{"formula": "amorphous oxide of In and Zn in the atomic ratio 2:1", "case": "In atom (bonded to 6 O; 2.72 Å from the defect) at interstitial H (charge -1; as a hydroxyl; nearest metals Zn at 2.3 Å, Zn at 2.4 Å, Zn at 2.7 Å, In at 2.7 Å and In at 3.0 Å)", "xc": "LAK on r2SCAN geometries", "remark": "such values missed their lab check, which had only other elements; a learned potential made the glass; it may ionize in a larger cell; metals trap two of the electrons, and in HSE06 such forms are almost never as stable as charge +1", "C_Q (e²qQ/h) of ¹¹⁵In [MHz]": 136}
{"formula": "amorphous oxide of In and Ga in the atomic ratio 2:1", "case": "In atom (bonded to 6 O at 2.10 to 2.42 Å), non-defective cell, melt-quench realization 5", "xc": "r2SCAN with semicore states", "remark": "such values missed their lab check, which had only other elements; a learned potential made the glass", "C_Q (e²qQ/h) of ¹¹⁵In [MHz]": 207}